DFT results

## Ca$_{4}$PdO$_{6}$ [No. 167], S atom occupying an O lattice site, on 1 of 24 sublattice sites
HSE06 results
calculated maximum gap around the Fermi energy: 3.236 eV
calculated occupied-unoccupied gap: 3.236 eV

## CaMn2SnO6 [R3], Cd substituting for Mn (site 2 of 2), 1 in 8
BEEF-vdW results
calculated maximum gap around the Fermi energy: 0.733 eV
calculated occupied-unoccupied gap: 0.733 eV

## InAlB$_{2}$N$_{4}$ [No. 6]
TASK results
calculated maximum gap around the Fermi energy: 3.072 eV
calculated occupied-unoccupied gap: 3.072 eV

## B$_{5}$P$_{2}$As$_{2}$Sb [No. 160], Bi atom occupying an As lattice site (site 2 of 2), on 1 of 6 sublattice sites
HSE06 results
calculated maximum gap around the Fermi energy: 1.026 eV
calculated occupied-unoccupied gap: 1.026 eV

## MgInAlTe$_{4}$ [No. 82], Pb atom occupying an In lattice site, on 1 of 5 sublattice sites
MS1 results
calculated maximum gap around the Fermi energy: 1.270 eV
calculated occupied-unoccupied gap: 0.000 eV

## Al5P2As2Sb [Cm], Te substituting for P (site 1 of 2), 1 in 10
HSE06 results
calculated maximum gap around the Fermi energy: 1.451 eV
calculated occupied-unoccupied gap: 0.000 eV

## Dion–Jacobson CsBiNb2O7, neutral niobium vacancy, 44-atom cell
HISS results
remark: doubtful
calculated maximum gap around the Fermi energy: 1.784 eV

## Ga$_{3}$AlSe$_{4}$ [No. 186]
rVV10 results
calculated maximum gap around the Fermi energy: 0.616 eV
calculated occupied-unoccupied gap: 0.616 eV